Calculated properties

Crystal & Case & Theory & Remark & Surface stress component parallel to the 5.08 Å lattice vector (positive = tensile) [N/m] & Surface stress ⊥ 5.08 Å cell edge (+ tensile, − compressive) [N/m] & Surface shear stress magnitude along the 5.08 Å cell vector [N/m] \\
\hline
t-ZrO$_{2}$ (001) slab in vacuum (P42/nmc, 6 cation layers) & indexed with a = 3.6 Å, b = 3.6 Å, c = 5.2 Å, coverage of 2 NH$_{3}$ per 26 Å² on each surface & r2SCAN+rVV10 & not checked against measurements; it may have no barrier to the lower form; only metastable & -0.59 & -0.59 & 1.60 \\